Calculated properties

YMnFeGe2 (F222) was studied in r2SCAN, where its magnetic moment per atom equals 0.89 μB/atom.